First-principles data

MgAg4Sn (space group F-43m) | DFT (PBE) | density: 7.878 g/cm³ | mean distance to the nearest neighbour: 2.931 Å | lattice constant a: 7.854 Å | mean distance from the Ag site to its 6 nearest neighbours: 2.777 Å
Na2P2Te3S3 (space group Cm, No. 8) | DFT (PBE) | density: 3.190 g/cm³ | mean distance to the nearest neighbour: 2.418 Å | lattice constant a: 10.78 Å | lattice constant b: 9.700 Å | lattice constant c: 7.025 Å | β of the conventional cell: 123.7 °
Ta2Si3C2Ge3 (space group Imm2, No. 44) | DFT (PBE) | density: 7.027 g/cm³ | mean distance to the nearest neighbour: 2.144 Å | lattice constant a: 3.015 Å | lattice constant b: 3.197 Å | lattice constant c: 33.74 Å | mean distance from the Ta site to its first shell of neighbours: 2.487 Å
MgFe2O4 (space group I41/amd, No. 141) | DFT (PBEsol) | density: 4.494 g/cm³ | mean distance to the nearest neighbour: 1.981 Å | lattice constant a: 5.858 Å | lattice constant c: 8.612 Å | mean distance from the Mg site to its 4 nearest neighbours: 1.979 Å [measured: MgFe2O4 (cubic, Fd-3m): density = 4.52 g/cm³]